Computed values

Crystal, Case, Method, Remark, "OH binding energy (positive = bound) vs. the free radical, charge state 0 before and after [eV]", Binding energy (positive if bound) relative to a free OH radical (Fermi level at the VBM of 4H-SiC) [eV], Binding energy (positive if bound) relative to a free OH radical (Fermi level at mid-gap of 4H-SiC) [eV], Binding energy (positive if bound) relative to a free OH radical (Fermi level at the CBM of 4H-SiC) [eV]
Si dangling bond (backed by three C) with added OH near the interface of Al2O3 on 4H-SiC(0001), "0.9 Å inside 4H-SiC from interface 1, Al₂O₃/4H-SiC on the (0001) Si face", HISS, "one site in one model; the site was built around H, so may be tight; a lower structure may be missing; the passivant also bonds to other atoms; its depth differs with its charge; not checked against measurements", 5.09, 3.12, 4.96, 4.42